Sr3Tl13 in Im-3m, no. 229 by DFT (PBEsol) → volume 28.9 Å³ per atom
Na2Ca3AgAs3 in Amm2, no. 38 by DD-r²SCANH with spin-orbit coupling → bandgap difference (lowest direct − fundamental, DD-r2SCANH) 0.00 eV
sodium orthophosphate in I-42m, no. 121 by r²SCAN+rVV10 → D_calc 2.55 g/cm^3, energy relative to competing phases 45 meV/atom, E_coh 4.65 eV/atom [observed: Na3PO4 (P-421c): cohesive energy 3550.7 kJ/mol (enthalpy of atomisation at 298 K)]
thorium diboride in P6/mmm, no. 191 by DFT (PBEsol) → calculated bandgap 0.00 eV
burnt lime by DD-r²SCANH → bandgap difference (lowest direct − fundamental, DD-r2SCANH) 0.44 eV
CsLaCdTe3 in Cmcm, element: Cs by PBEsol, harmonic → softest optical mode frequency at q = 0 in GGA-PBEsol (negative if unstable) 19 cm⁻¹, highest zone-centre vibrational frequency in PBEsol neglecting LO–TO splitting 160 cm⁻¹, lowest cell-doubling zone-boundary phonon frequency from PBEsol (imaginary frequencies given as negative) 6 cm⁻¹, largest imaginary phonon frequency from PBEsol (shown as negative, 0 if none) 0 cm⁻¹, highest phonon frequency calculated with PBEsol 165 cm⁻¹, average phonon frequency (PBEsol) 85 cm⁻¹
GaCrO3 in R3c, no. 161 by r²SCAN+U → formation energy -2.26 eV/atom
LiSn in P4/mmm, no. 123 by DFT (PBEsol) → electron-phonon resistivity at 300 K 7.8 μΩ·cm [observed: LiSn (P2/m): resistivity 30.1 μΩ cm (323 K, electrical conductivity)]
vanadium dioxide fluoride in Cc, no. 9 by HSE06, on the structure from r²SCAN → optical dielectric constant ε_∞ calculated with HSE06 4.34
stannous monofluorophosphate in P1, no. 1 by DD-r²SCANH with spin-orbit coupling → calculated bandgap 6.59 eV
dihafnium sulfide in P63/mmc, no. 194 by r²SCAN+rVV10, from the optical spectrum → intraband plasma energy ħω_p 3.02 eV
PtP2I2 in P21/c, no. 14 by r²SCAN+rVV10 → lowest zone-center optical phonon frequency 41 cm⁻¹, highest phonon frequency at Γ with the non-analytical term correction 498 cm⁻¹
Cs3BeI5 in I4/mcm by the Bethe-Salpeter equation (on r²SCAN's bands) → lowest singlet exciton binding energy from the Bethe–Salpeter equation 0.818 eV, energy of the first bright exciton relative to the lowest singlet exciton 112 meV, splitting between the lowest singlet and the first non-dark singlet 112 meV, first bright exciton's total oscillator strength 0.14 per nm³, lowest bright exciton oscillator strength for optimally polarised light 0.2 per nm³, exciton singlet–triplet splitting 315.8 meV
CsRh2As2 in I4/mmm, no. 139 by r2SCAN meta-GGA → formation energy -0.73 eV/atom
KAu2Si2 in I4/mmm, no. 139 by PBEsol, quasi-harmonic to first order → orientationally averaged linear TEC α at T = 300 K (GGA-PBEsol) 18.7 ppm/K, mode-averaged Grüneisen parameter at 300 K calculated with the PBEsol functional 2.11, (∂P/∂T)_V at 300 K from PBEsol 4.22 MPa/K
calcium metaphosphate in C2/m, no. 12 by r2SCAN meta-GGA → net magnetization 0.00 μ_B/atom
Ba2SrNbO5(OH) in P1, no. 1 by r2SCAN meta-GGA → volume 15.3 Å³ per atom
tristrontium uranate in R3, no. 146 by HSE06 hybrid DFT → calculated bandgap 4.19 eV
SrMg2P2 in P-3m1, no. 164 by HSE06 with spin-orbit coupling where it matters → m_e* 0.39 mₑ
MgBe2B2C in I4/mmm, no. 139 by DFT-LDA → absorption length at 30.4 nm (TDDFT) 71.5 nm, absorption length at 58.4 nm (TDDFT) 16.4 nm, TD-DFT reflectivity R at λ = 30.4 nm 0.37 %, TD-DFT reflectivity R at λ = 58.4 nm 13.5 %
K4Sr2As2O in I4/mmm, no. 139 by r²SCAN+rVV10 → D_calc 3.45 g/cm^3, energy relative to competing phases 52 meV/atom, E_coh 3.01 eV/atom
Ba4Sb5Br2 in I4/mmm, no. 139 by optB86b-vdW → D_calc 5.71 g/cm^3, energy relative to competing phases 57 meV/atom, DOS(E_F) 0.57 per eV per atom
PbAc2Th2O6 in I4/mmm, no. 139 by DFT (PBEsol) → volume 19.2 Å³ per atom
gallium antimonate in Cmmm, no. 65, start: r²SCAN by G₀W₀@r²SCAN → smallest vertical quasi-particle gap at the G₀W₀ level with an r²SCAN reference 3.62 eV, energy difference between the lowest direct and fundamental quasiparticle gaps (G₀W₀, r²SCAN starting point) 0.00 eV
In2AlAsTe3 in Pmm2, no. 25 by HSE06 hybrid DFT → calculated smallest valence-to-conduction band separation at the same k-point 0.67 eV, D_calc 5.20 g/cm^3, energy relative to competing phases 37 meV/atom
RbMnBi in P4/nmm by HSE06 hybrid DFT → calculated bandgap 1.08 eV
NaPt3B in P6/mmm, no. 191 by r2SCAN meta-GGA → spectral width of the hyperbolic region 0.00 eV, C* 1, lightness in CIE L*a*b* colour space 82, a* (redness/greenness) 1, b* (yellowness/blueness) 1, plasma energy (minimum over polarisation directions) 5.21 eV
CaMnAsH in R-3m by r2SCAN meta-GGA → calculated bandgap 0.42 eV
LuTeCl in Pmmn, no. 59 by DD-r²SCANH with spin-orbit coupling → bandgap difference (lowest direct − fundamental, DD-r2SCANH) 0.31 eV
Na4HgP2 in R-3m, no. 166 by HSE06 hybrid DFT → calculated smallest valence-to-conduction band separation at the same k-point 1.82 eV
MgGeN2 in I-42d by a fit to the RPA's screening (on r²SCAN's bands) → screening parameter 1.38 Å⁻¹
CsCuZrSe3 in Cmcm by r²SCAN+rVV10 → lowest zone-center optical phonon frequency 32 cm⁻¹, highest phonon frequency at Γ with the non-analytical term correction 248 cm⁻¹, mean polar phonon frequency 39 cm⁻¹